First-principles data

Ba4SnP4 (P42/nmc) by r²SCAN+rVV10 -> mean Bader charge (Ba) 1.35 e, mean Bader charge (Sn) 0.78 e, mean Bader charge (P) -1.54 e